At the HSE level, Cs₂ZrO₃ (space group Cmcm, No. 63) shows a calculated band gap of 5.42 eV.

According to r2SCAN+rVV10, SbTe (space group P3̄m1, No. 164) has a calculated band gap of 0.00 eV.